HSE06+D3 run on C2H8FN4O4P (Cc, monoclinic), -2.4% uniaxial strain along [001] finished: mean electron effective mass = 3.09 m_e
GGA-PBEsol run on Zn2Mg2CaSrGe4 (C222, orthorhombic), -1% uniaxial strain along [001] finished: energy relative to the unstrained cell = 0.509 meV/atom, uniaxial stress, positive in tension = -0.628 GPa
LDA run on In2Au4SbBi (Fmmm, orthorhombic) (remark: doubtful: it includes the strain energy of another functional's geometry) finished: formation energy = -0.11 eV/atom
GGA-PBEsol run on Y4Sb3Te (Pmm2, orthorhombic) finished: volume = 29.4 Å³/atom
r²SCAN run on Ge6Se5Te (C2/m) finished: shortest distance from Se to its first shell of neighbours = 2.560 Å, longest distance from Se to its first shell of neighbours = 3.255 Å
r²SCAN run on TiCu2MgS4 (I-4, tetragonal) finished: formation energy = -1.08 eV/atom
LDA run on Al4FeMn3 (P4/mmm, tetragonal), -4.5% uniaxial strain along [001] finished: net magnetic moment = 0.73 μB/atom
LDA run on Kr (Fm-3m), at 4.5 GPa finished: volume = 28.9 Å³/atom
ωB97X run on MgSnSb2 (I-42d) finished: calculated band gap = 4.73 eV
GGA-PBEsol run on CrCs2Br6 (Fm-3m, cubic), +2% uniaxial strain along [110] finished: net magnetic moment = 0.23 μB/atom
PET-OMat-S (machine-learned potential) run on MoPbF6 (P312, trigonal) (remark: without LO-TO splitting) finished: highest zone-center phonon frequency = 568 cm-1
OFR2 run on Mo3NbSe7Te (P3m1, trigonal) finished: density of states within about 0.4 eV of the Fermi level = 0.291 states/eV per atom
LDA run on NiCaF6 (R-3, rhombohedral) finished: volume = 11.6 Å³/atom
LDA run on TaMo2VTe8 (P3m1, trigonal) finished: net magnetic moment = 0.07 μB/atom
mTASK run on GeTeF6 (R-3), at 5 GPa finished: mean electron effective mass = 0.84 m_e
BEEF-vdW run on ZnSnPb5Se7 (R3m, rhombohedral), +1% uniaxial strain along [0001] finished: energy relative to the unstrained cell = 0.117 meV/atom, uniaxial stress, positive in tension = 0.164 GPa